First-principles data

Calculations on HCl adsorbed on Si-terminated hexagonal MoSi2(10-11) with rev-vdW-DF2 (remark: this method missed its lab check; some starts fell apart, so it may be short-lived) yield an energy of adsorption (negative = exothermic) of -0.26 eV. Calculations on Si on N's site in wurtzite AlN in P63mc (charge -1, no free-carrier scattering, 1e20 defects/cm³, averaged over directions) with HSE06 (partly with r2SCAN force constants) + T-matrix and Boltzmann transport (remark: the same calculation in r2SCAN missed its lab check on dopants that give free carriers; the change in the bonds probably reaches beyond the atoms calculated) yield a phonon thermal conductivity at room temperature with the defect's mass mismatch but unchanged force constants of 304 W/mK. With r²SCAN, we obtain for Zn at the Σ13 (31-40) symmetric tilt grain boundary about [0001] in hcp Ru (one solute atom per 0.83 nm²) (remark: not checked against measurements; the host has moments that may be an artifact) a solute energy at the most stable free-surface site on either side of the fracture, relative to substitutional solution in bulk Ru (negative = segregates) of -1.94 eV. With r2SCAN+rVV10, we obtain for wurtzite GaN alloyed with Li and Hf at 4.17% and 8.33% of the cation sites, respectively (stress-free, one quasi-random Ga42Hf4Li2N48 cell, single domain) (remark: this method missed its lab check) a piezoelectric coefficient d33 of 4.3 pm/V, a piezoelectric coefficient d31 of -2.0 pm/V, a piezoelectric coefficient d15 of -3.4 pm/V and a substrate-clamped piezoelectric response d33,f along c of 3.04 pm/V. Calculations on a single Au atom adsorbed on the H-passivated Si(100)-2×1 surface with one H per dimer atom with HSE06//r2SCAN+rVV10 (remark: the same calculation in r2SCAN+rVV10 missed its lab check on barriers) yield a lowest hopping diffusion barrier of 0.848 eV. With HSE06 band edges on the r2SCAN+rVV10 line-up, we obtain for the Cu(111)/w-Al0.86Sc0.14N(0001)/Cu(111) capacitor in short circuit (8 cation planes thick, ordered alloy with zigzag chains of the rarer cation, fcc Cu strained to fit the film, abrupt single-domain model) (remark: this method missed its lab check) a Φn (P pointing away from the interface) of 2.36 eV, an electron SBH at the interface on the head side of the polarization vector of 2.27 eV, a Schottky barrier for holes ΦBp (P away from the contact) of 2.43 eV and a Schottky barrier for holes ΦBp (P toward the contact) of 2.52 eV. Calculations on N on O's site next to a vacancy of Zn in InGaZnO4 in P2/m (Ga and Zn ordered in rows, charge -2, spin 1/2, on the O site with 2 Ga and 2 Zn at a mean 2.03 Å, about Cs symmetry, nucleus: O with 1 Zn at 2.13 Å and 3 In at 2.14 Å, 2.9 Å from the atom with the most spin) with HSE06 yield an a_iso(¹⁷O) of -6.68 MHz, a uniaxial hyperfine constant b of the oxygen-17 nucleus (A∥ = a + 2b) of -2.88 MHz, a ¹⁷O NQCC of 1.23 MHz, an electric field gradient asymmetry parameter of 0.06, a spin density integrated over the atom's Voronoi cell of 0.014 electrons and a s-orbital spin population in the atom's PAW sphere of 0.001 electrons. With PBEsol, we obtain for CsGa7 in R-3m (r2SCAN structure) an average carrier speed at the Fermi level of 6.54 ×10⁵ m/s. With HSE06, we obtain for a N–N defect pair (NO–NO) in m-HfO2 (charge +1, spin 1/2, on the O site with 3 Hf at a mean 2.08 Å and the O site with 3 Hf at a mean 2.08 Å, about C1 symmetry, nucleus: O with 3 Hf at 2.05 to 2.11 Å, 2.72 Å from the atom with the most spin) a PAW-sphere p spin population of the atom of 0.015 electrons. Calculations on a surface Ir atom (bonded to 9 Ir, and to O of the adsorbate; level with the adsorbate-free surface's top heavy atom) beside intact adsorbed SO2 on pristine Ir(111) (coverage 0.98 per nm²) with PBEsol ΔSCF on r2SCAN+rVV10 geometries yield a binding energy of the Ir 4f7/2 photoemission line (zero at the Fermi level, calibrated using one measured line) of 60.66 eV and an Ir 4f7/2 core-level shift with respect to the substrate line of -0.15 eV. Calculations on SiH3(NMe2) adsorbed on a free monolayer of MoS2, with one top S in 16 missing (coverage 0.72 per nm², intact) with r2SCAN+rVV10 yield a surface deformation energy of 0.00 eV, a deformation energy of the adsorbate of 0.00 eV, an interaction energy of adsorbate and substrate frozen in their adsorbed geometries of -0.47 eV and a dispersion component of the adsorption energy from the nonlocal correlation functional of -0.32 eV. Calculations on a pair of neutral Cr and I atoms in vacuum (lowest electronic state found, relative to the separate atoms) with scalar-relativistic r2SCAN (remark: not checked against measurements) yield an interaction energy ΔE_int at 2.2 Å of -2.108 eV.